Calculated properties

Within PBEsol ΔSCF on r²SCAN+rVV10 geometries, an O atom (bonded to 6 Ti of the surface) of reacted Mo(CO)6 (split into C4MoO4 (on Ti), C (on Ti), O (on Ti) and CO (on Ti)) on adsorbate-free Ti(0001) (surface coverage 0.84 nm⁻²) (remark: its lab check passed, but had no case like this; other products may be lower) is found to have an O 1s binding energy (referenced to the Fermi level, calibrated to one measured line) of 532.06 eV.
Within r²SCAN ΔSCF on r²SCAN+rVV10 geometries, a surface O atom (bonded to Ti, and to Ti of the adsorbate; 0.4 Å above the adsorbate-free surface's top heavy atom) beside the adsorbed product of the step O-Ti(C5Me5)(OMe)2* + H2O → O-Ti(C5Me5)(OH)(OMe)* + MeOH (earlier: Ti(C5Me5)(OMe)3 binds at O-H and loses OMe as MeOH) on hydroxylated anatase TiO2(001) surface (4.7 terminal OH/nm²) (surface coverage 0.78 nm⁻²) (remark: its lab check passed, but had no case like this; the real surface's full reconstruction is left out; the product may have lower forms) is found to have an O 1s BE (vs. E_vac of the adsorbate-free surface, one-point calibration to experiment) of 535.43 eV, an E_B(O 1s) − E_B(substrate O 1s) of -0.22 eV, an O 1s initial-state shift vs. the substrate line of -0.37 eV and an O 1s final-state shift vs. the substrate line of 0.15 eV.
Within HSE06 ΔSCF on r²SCAN+rVV10 geometries, an O atom (bonded to H and C, and to La of the surface; donating an H bond to O) of intact adsorbed iPrOH on bare h-La2O3(0001) (surface coverage 0.83 nm⁻²) (remark: its lab check passed, but had no case like this; a little less sure, as it converged slowly) is found to have an O 1s BE (vs. E_vac of the adsorbate-free surface, one-point calibration to experiment) of 536.71 eV.
Within PBEsol ΔSCF on r²SCAN geometries, an O atom (bonded to 2 Hf at 1.91 to 1.99 Å with an angle of 122°; 2.2 Å from the defect's centre; 2.3 Å into the amorphous HfO2 from the electrode's outer plane) at a Ti vacancy (in the electrode's outer plane) in a stack of Ti3AlC(001)/a-HfO2/Ti3AlC(001) stack (remark: atoms' shifts narrowly missed their lab check; one small model of the interface; the stack's own moments are left out; the oxide's binding energies are probably too high) is found to have an O 1s BE (vs. E_F, calibrated to one measured line) of 530.88 eV.
Within r²SCAN ΔSCF on r²SCAN+rVV10 geometries, a surface O atom (bonded to H and 2 Zn; accepting an H bond from O; 0.3 Å above the adsorbate-free surface's top heavy atom) beside reacted HCl (split into Cl (on Zn) and H (on O)) on hydroxylated wurtzite ZnO(0001), with 5.6 bridging OH per nm² (coverage 0.92 per nm²) (remark: its lab check passed, but had no case like this; the slab has an unscreened polarization field; the slab's own field lowers the top's lines by roughly 0.2 eV against the substrate's; other products may be lower) is found to have an O 1s BE (vs. E_vac of the adsorbate-free surface, one-point calibration to experiment) of 534.73 eV, an E_B(O 1s) − E_B(substrate O 1s) of 1.46 eV and an O 1s initial-state shift vs. the substrate line of 0.32 eV.
Within PBEsol ΔSCF on r²SCAN+rVV10 geometries, a surface O atom (bonded to Si, and to Hf of the adsorbate; 1.0 Å below the adsorbate-free surface's top heavy atom) beside reacted Hf(OiPr)4 (split into C9H21HfO3 (on O) and C3H7O (on Si)) on amorphous SiO2 with a surface Si-CH3 density of 4.1 nm⁻² (surface coverage 0.34 nm⁻²) (remark: its lab check passed, but had no case like this; one small patch, and a learned potential made the glass; other products may be lower) is found to have an O 1s BE (vs. E_vac of the adsorbate-free surface, one-point calibration to experiment) of 535.98 eV and an E_B(O 1s) − E_B(substrate O 1s) of -1.32 eV.
Within HSE06 ΔSCF on r²SCAN+rVV10 geometries, a surface O atom (bonded to H and Si, and to Mo of the adsorbate; 0.1 Å below the adsorbate-free surface's top heavy atom; one of 2 alike) beside reacted MoO2Cl2 (split into Cl2MoO (on O) and O (on Si)) on Si(111), with one OH on each top Si atom (coverage 0.87 per nm²) (remark: its lab check passed, but had no case like this; an idealized termination; other products may be lower) is found to have an O 1s BE (vs. E_vac of the adsorbate-free surface, one-point calibration to experiment) of 536.83 eV.
Within r²SCAN ΔSCF on r²SCAN+rVV10 geometries, an O atom (in C6H5CoO; bonded to C) of the adsorbed product of the step CoCp(CO)2 → Co(C5H5)(CO)* + CO* on adsorbate-free Pt(111) (surface coverage 0.94 nm⁻²) (remark: its lab check passed, but had no case like this; not fully relaxed in its magnetic state; the product may have lower forms) is found to have an O 1s binding energy (referenced to the Fermi level, calibrated to one measured line) of 531.09 eV.
An O atom (in C12H10Co2O6; bonded to C; one of 4 alike) of reacted dicobalt hexacarbonyl tert-butylacetylene (rearranged) on adsorbate-free Al(111) (surface coverage 0.91 nm⁻²) was studied in RPBE ΔSCF on r²SCAN+rVV10 geometries (remark: its lab check passed, but had no case like this; other products may be lower), where its O 1s binding energy (referenced to the Fermi level, calibrated to one measured line) equals 532.83 eV.
Within PBEsol ΔSCF on r²SCAN+rVV10 geometries, a surface O atom (bonded to H and In, and to In of the adsorbate; 0.7 Å above the adsorbate-free surface's top heavy atom) beside the adsorbed product of the step O-H* + InMe3 → O-InMe2* + CH4 on surface-hydroxylated bixbyite-structured In2O3(111) bearing 3.4 bridge-bonded OH per nm² (surface coverage 0.56 nm⁻²) (remark: its lab check passed, but had no case like this; the product may have lower forms) is found to have an O 1s BE (vs. E_vac of the adsorbate-free surface, one-point calibration to experiment) of 535.69 eV and an E_B(O 1s) − E_B(substrate O 1s) of 1.64 eV.
Within RPBE ΔSCF on r²SCAN+rVV10 geometries, an O atom (in CO; bonded to C) of the adsorbed product of the step Ni(CO)4 → Ni(CO)3* + CO* on bare Cu(111) (coverage 1.14 per nm²) (remark: its lab check passed, but had no case like this; the product may have lower forms) is found to have an O 1s binding energy (referenced to the Fermi level, calibrated to one measured line) of 531.30 eV.
An O atom (bonded to 1 Ti at 1.91 Å and 2 Zr at 2.01 to 2.13 Å; 2.5 Å from the defect's centre; 1.9 Å into the orthorhombic Hf0.5Zr0.5O2 from the electrode's outer plane that the polarization points away from) at interstitial O (1.5 Å into the orthorhombic Hf0.5Zr0.5O2 from the electrode's outer plane that the polarization points away from) in a stack of orthorhombic Hf0.5Zr0.5O2 sandwiched between two TiN(111) electrodes with 5.6 extra O/nm² was studied in LAK ΔSCF on r²SCAN geometries (remark: atoms' shifts narrowly missed their lab check; one small model of the interface; the oxide has a head-to-head domain wall; includes a wider rearrangement of the stack; atoms move off their sites; the oxide's binding energies are probably too high), where its O 1s BE (vs. E_F, calibrated to one measured line) equals 530.13 eV.
A surface O atom (bonded to Ga, and to Ta of the adsorbate; 0.6 Å above the adsorbate-free surface's top heavy atom) beside the adsorbed product of the step O-H* + O-Ta(NtBu)(NEt2)2* → (O)2Ta(NtBu)(NEt2)* + HNEt2 (earlier: Ta(NtBu)(NEt2)3 binds at O-H and loses NEt2 as HNEt2) on a-InGaZnO4 (6.9 OH/nm²) (surface coverage 0.86 nm⁻²) was studied in r²SCAN ΔSCF on r²SCAN+rVV10 geometries (remark: its lab check passed, but had no case like this; one small patch, and a learned potential made the glass; the surface is metastable, as it has a lower form; the product may have lower forms), where its O 1s BE (vs. E_vac of the adsorbate-free surface, one-point calibration to experiment) equals 534.66 eV, its E_B(O 1s) − E_B(substrate O 1s) equals 0.11 eV, its O 1s initial-state shift vs. the substrate line equals -0.24 eV and its O 1s final-state shift vs. the substrate line equals 0.35 eV.
An O atom (bonded to C, and to Si of the surface; accepting an H bond from O) of intact adsorbed MeCHO on non-crystalline Si2N2O with 1.7 NH2, 3.4 OH and 3.4 NH terminations per nm² (surface coverage 0.85 nm⁻²) was studied in HSE06 ΔSCF on r²SCAN+rVV10 geometries (remark: its lab check passed, but had no case like this; one small patch, and a learned potential made the glass; the surface is metastable, as it has a lower form; at best metastable, as a reacted form is lower), where its O 1s BE (vs. E_vac of the adsorbate-free surface, one-point calibration to experiment) equals 537.01 eV and its E_B(O 1s) − E_B(substrate O 1s) equals 0.69 eV.
An O atom (in C10H14IrO4; bonded to C and Ir; one of 3 alike) of the adsorbed product of the step O-H* + Ir(acac)3 → O-Ir(acac)2* + Hacac on hydroxylated m-HfO2(-111) with terminal and bridging OH coverages of 2.3 and 2.3 nm⁻² (surface coverage 0.76 nm⁻²) was studied in HSE06 ΔSCF on r²SCAN+rVV10 geometries (remark: its lab check passed, but had no case like this; the product may have lower forms), where its O 1s BE (vs. E_vac of the adsorbate-free surface, one-point calibration to experiment) equals 537.25 eV and its E_B(O 1s) − E_B(substrate O 1s) equals 2.06 eV.
Within HSE06 ΔSCF on r²SCAN+rVV10 geometries, an O atom (bonded to C and Hf; accepting an H bond from N; one of 4 alike) of intact adsorbed Hf(OMe)4 on β-phase Si3N4(0001) with F and NH densities of 6.0 and 6.0 per nm² (surface coverage 0.67 nm⁻²) (remark: its lab check passed, but had no case like this; at best metastable, as a reacted form is lower) is found to have an O 1s BE (vs. E_vac of the adsorbate-free surface, one-point calibration to experiment) of 536.30 eV.